According to LDA, rhombohedral KNbO₃ (+0.8% (0001) biaxial strain) has an energy relative to the unstrained cell of 1.702 meV/atom and a mean in-plane stress, positive in tension of 2.662 GPa.

At the PBEsol level, a 2D form of SSeZr (biaxial in-plane strain ε = +2%) shows an energy relative to the unstrained cell of 7.481 meV/atom and a mean in-plane stress, positive in tension of 1.623 N/m.

According to r²SCAN+D3(BJ)-ATM, Ba₃O₉Ti₂Zr (#38) (-1% (001) biaxial strain) has an energy relative to the unstrained cell of 3.109 meV/atom and a mean in-plane stress, positive in tension of -3.763 GPa.

According to HSE06, CdZnSeTe (P3m1) (+3% biaxial strain in the (10-10) plane, other dimensions held) (remark: doubtful: it includes the strain energy of another functional's geometry) has an energy relative to the unstrained cell of 24.20 meV/atom.